compound, system, functional, remark, electric quadrupole coupling constant C_Q of the ²H nucleus [MHz], asymmetry parameter of the nuclear quadrupole interaction
a-InGaZnO (In:Ga:Zn = 4:1:1), "H atom (neighbours Zn at 1.60 Å (which has 3 O), In at 1.83 Å (4 O); nearest O at 2.29 and 2.50 Å) at an O vacancy with one H 2.9 Å away (charge -1; as H on metal; the missing O was bonded to 3 In and 1 Zn; the metals nearest to the vacant site are In at 1.9 Å, In at 2.1 Å, Zn at 2.2 Å, In at 2.2 Å and In at 3.6 Å)", LAK on r2SCAN geometries, "such values missed their lab check, which had only other elements; a learned potential made the glass; it may ionize in a larger cell; metals trap two of the electrons, and in HSE06 such forms are almost never as stable as charge +1", 0.065, 0.60
In-Ga-O in the amorphous phase (In:Ga at. ratio 2:1), "H atom (neighbours In at 1.85 Å (which has 5 O), In at 1.94 Å (6 O); nearest O at 2.44 and 2.57 Å) at interstitial H (charge -1; as H on metal; nearest metals In at 1.9 Å, In at 1.9 Å, Ga at 2.6 Å, In at 3.2 Å and Ga at 3.3 Å)", HSE06 on r2SCAN geometries, "such values missed their lab check, which had only other elements; a learned potential made the glass; usually not the lowest form at this charge; includes a lasting rearrangement of the glass", 0.076, 0.07